DFT results

When C3H7N3O4S (P21/c, monoclinic) is calculated with r2SCAN+rVV10 shifted to the HSE06 gap, the refractive index n for 589 nm light polarised at 49° to the c axis is 1.59, the refractive index along the b axis at 589 nm is 1.64 and the n(589 nm) at 31° from the a axis is 1.68.
We ran r2SCAN+rVV10 on YLa2Tl3S6 (C2/m, monoclinic) and found that its electron band mass is 1.20 m0.
We ran r2SCAN meta-GGA on RhPt2Ga8 (C2/m) and found that its elastic stiffness constant C44 is 60.3 GPa, its elastic stiffness constant C55 is 61.7 GPa, its elastic stiffness constant C66 is 56.2 GPa, its elastic stiffness constant C15 is -0.3 GPa, its elastic stiffness constant C25 is 4.5 GPa and its elastic stiffness constant C35 is 5.6 GPa.
We ran r2SCAN with spin–orbit coupling on Cs2CaF4 (I4/mmm) and found that its r2SCAN gap with SOC is 7.03 eV.